First-principles data

According to DFT (r2SCAN), an O atom (neighbours Ga at 1.85 Å (which has 4 O), Zn at 2.02 Å (4 O), Ga at 2.15 Å (6 O), In at 2.17 Å (5 O); 3.77 Å from the defect) at an O vacancy (charge +2; the missing O was bonded to 1 In, 2 Ga and 1 Zn; nearest metals In at 2.0 Å, Ga at 2.0 Å, Zn at 2.2 Å, Ga at 2.4 Å and Ga at 3.4 Å) in amorphous InGaZnO_x (In/Ga/Zn molar ratio 2/3/1) (remark: such values missed their lab check; a learned potential made the glass; includes a lasting rearrangement of the glass) has a quadrupole coupling C_Q of ¹⁷O of -2.21 MHz and a field-gradient asymmetry η of 0.21. At the LAK on r2SCAN geometries level, an O atom (bonded to 4 In; 3.74 Å from the defect) at interstitial H (charge +1; as a hydroxyl; nearest metals In at 2.5 Å, Zn at 2.6 Å, In at 2.6 Å, Zn at 2.7 Å and Zn at 2.8 Å) in amorphous InGaZnO_x (In/Ga/Zn molar ratio 2/1/3) (remark: such values missed their lab check; a learned potential made the glass) shows a quadrupole coupling C_Q of ¹⁷O of -1.28 MHz. According to DFT (r2SCAN), an O atom (bonded to 1 In and 2 Ga; 3.12 Å from the defect) (the higher in coupling of 2 such) at interstitial H (charge -1; as a hydroxyl; nearest metals Ga at 2.4 Å, In at 2.6 Å, Ga at 2.7 Å, Ga at 2.9 Å and Ga at 2.9 Å) in amorphous In-Ga oxide (In:Ga = 1:5) (remark: such values missed their lab check; a learned potential made the glass; metals trap two of the electrons, and in HSE06 such forms are almost never as stable as charge +1) has a quadrupole coupling C_Q of ¹⁷O of 5.79 MHz and a field-gradient asymmetry η of 0.08. At the DFT (r2SCAN) level, an O atom (neighbours Zn at 1.86 Å (which has 4 O), In at 2.04 Å (6 O), In at 2.17 Å (5 O); 2.55 Å from the defect) at interstitial H (charge -1; as H on metal; nearest metals In at 1.9 Å, In at 2.0 Å, Zn at 2.8 Å, In at 2.9 Å and Zn at 3.1 Å) in amorphous In-Zn oxide (In:Zn = 1:2) (remark: such values missed their lab check; a learned potential made the glass; usually not the lowest form at this charge) shows a quadrupole coupling C_Q of ¹⁷O of 4.34 MHz and a field-gradient asymmetry η of 0.55.